Simulation summary

crystal; symmetry; system; functional; result; experiment
SrAsH; R3m, #160; +1.5% isotropic strain within the (0001) plane; PBEsol+D3; theoretical smallest direct gap 1.445 eV; -
ordered In₀.₈Ga₀.₂As; I-4, #82; lattice fixed to that of In₄GaP₅; r²SCAN; theoretical band gap 0.8 eV; In0.8Ga0.2As (alloy, F-43m): band gap 0.51 eV (film, 300 K, direct, epitaxial single crystal on (100) GaAs, n = 1e17 to 1e18 cm-3, electroreflectance)
alpha-B₂O₃; P3₁21, #152; P3121 starting geometry; HSE06@PBE; theoretical band gap 8.5 eV; band gap 9.0 eV (α, hexagonal)
Sr2Ge3Se8; C2/m; -; HSE; theoretical band gap 0.5 eV; -
IrPd₂NiSi₄; Pm, #6; -; GGA-PBEsol; formation energy -0.6 eV/atom; -
In2SSeTe; Pm; -; r2SCAN+D3(BJ); mean distance from the In site to its 6 nearest neighbours 2.945 Å; -
Sc₃Zr₂N₄; R-3m, #166; -; N12; volume 13 Å³/atom; -
Co₉AgCu₂; P-1, #2; -1.5% isotropic strain within the (001) plane; r²SCAN; "density of states within about 0.4 eV of the Fermi level 0.814 states/eV per atom; spin polarisation near the Fermi level -69.57 %; largest spin moment on one atom 1.932 μB"; -